PET-OMat-S+D3(BJ) (machine-learned potential) gives MgZnSe2 (P63mc) (+3.6% biaxial strain in the (0001) plane, other dimensions held) an E(ε) − E(0) of 22.95 meV atom⁻¹ and a mean in-plane stress σ∥ (positive = tensile) of 3.884 GPa.

MACE-MPA-0 (machine-learned potential) gives CdHgSSe (R3m) (uniaxial strain ε = -0.5% along [0001]) an E(ε) − E(0) of 0.136 meV atom⁻¹ and a uniaxial normal stress (compression negative) of -0.303 GPa.

optB88-vdW gives MoSeTe (P-6m2) (shear strain of +1.8% between the [11-20] and [1-100] directions) an E(ε) − E(0) of 1.337 meV atom⁻¹ and a τ of 0.968 GPa.

GGA-PBEsol gives AgInAsCl (P3m1) ((0001) in-plane biaxial strain of -1%) an E(ε) − E(0) of 1.409 meV atom⁻¹ and a mean in-plane stress σ∥ (positive = tensile) of -0.834 GPa.

GGA-PBE gives Sn2SSe (Pmm2) (uniaxial strain ε = -0.75% along [001]) an E(ε) − E(0) of 0.192 meV atom⁻¹ and a uniaxial normal stress (compression negative) of -0.277 GPa.

MACE-MPA-0 (machine-learned potential) gives a sheet of In2GaSe3 (+1% uniaxial strain along a shortest lattice vector) an E(ε) − E(0) of 0.544 meV atom⁻¹ and a uniaxial membrane stress (negative in compression) of 0.498 N/m.

GGA-PBE predicts that Pb5STe4 (I4/mmm) (uniaxial ε_[100] = +3%, ε⊥ = 0) has an E(ε) − E(0) of 6.257 meV atom⁻¹ and a uniaxial normal stress (compression negative) of 1.936 GPa.

MACE-MPA-0 (machine-learned potential) gives Pb2TiSnO6 (P4mm) ((110) in-plane biaxial strain of +1.2%) an E(ε) − E(0) of 2.269 meV atom⁻¹ and a mean in-plane stress σ∥ (positive = tensile) of 2.167 GPa.

PBE+D3(BJ) gives ScHS2 (Cmc21) (+0.5% biaxial strain in the (010) plane) an E(ε) − E(0) of 0.308 meV atom⁻¹ and a mean in-plane stress σ∥ (positive = tensile) of 0.579 GPa.

Stillinger-Weber (force field) predicts that CdHgS2 (R3m) (+2.4% biaxial strain in the (0001) plane) has an E(ε) − E(0) of 10.98 meV atom⁻¹ and a mean in-plane stress σ∥ (positive = tensile) of 2.848 GPa.

MACE-MPA-0 (machine-learned potential) gives η-Hf3N2 (uniaxial strain ε = +2% along [0001]) an E(ε) − E(0) of 4.870 meV atom⁻¹ and a uniaxial normal stress (compression negative) of 5.546 GPa.

PET-OMat-S (machine-learned potential) gives TaNbMo2 (Pmmm) (shear strain of +1.5% between the [010] and [001] directions) an E(ε) − E(0) of 0.989 meV atom⁻¹ and a τ of 1.252 GPa.

PET-OMAD-S (machine-learned potential) gives K2SbNbO6 (P4/mmm) ((001) in-plane biaxial strain of -2.4%) an E(ε) − E(0) of 19.96 meV atom⁻¹ and a mean in-plane stress σ∥ (positive = tensile) of -11.17 GPa.

GGA-PBEsol gives PbSnSTe (R3m) (-1.5% (0001) biaxial strain, out-of-plane dimension fixed) an E(ε) − E(0) of 4.887 meV atom⁻¹ and a mean in-plane stress σ∥ (positive = tensile) of -1.877 GPa.

PET-OMAD-S+D3(BJ) (machine-learned potential) gives Mg3Zn5O8 (Pm) (uniaxial ε_[001] = +2%, ε⊥ = 0) an E(ε) − E(0) of 2.615 meV atom⁻¹ and a uniaxial normal stress (compression negative) of 3.616 GPa.

PET-OMAD-S (machine-learned potential) predicts that SrPbTi2O6 (P4/mmm) ((001) in-plane biaxial strain of +2.4%) has an E(ε) − E(0) of 13.77 meV atom⁻¹ and a mean in-plane stress σ∥ (positive = tensile) of 7.411 GPa.